First-principles data

Within PBEsol, MnMg4O5 (I4/mmm) ((001) plane strained biaxially by +1%) is found to have a strain component in the direction normal to (001) of -0.744 %.
chalcopyrite CGSe (I-42d) ((001) plane strained biaxially by -1.5%) was studied in LDA, where its strain component in the direction normal to (001) equals 1.844 %.
Within PBEsol, Ti2ZrPb3O9 (P4mm) ((001) plane strained biaxially by +1.5%) is found to have a strain component in the direction normal to (001) of -2.321 %.
TiZrLaKO6 (I-4) ((001) plane strained biaxially by -1.5%) was studied in r2SCAN, where its strain component in the direction normal to (001) equals 1.156 %.
NbTiO4 (I-4m2) ((001) plane strained biaxially by +1.2%) was studied in PBEsol, where its strain component in the direction normal to (001) equals -2.034 %.
tetragonal barium iron arsenide (I4/mmm) ((001) plane strained biaxially by +1%) was studied in PBEsol, where its strain component in the direction normal to (001) equals -1.333 %.
stannite-type ZnCu2GeTe4 ((001) plane strained biaxially by +2.4%) was studied in LDA, where its strain component in the direction normal to (001) equals -2.962 %.
AlGaIn2N4 (I-4) ((001) plane strained biaxially by +3%) was studied in PBEsol, where its strain component in the direction normal to (001) equals -3.989 %.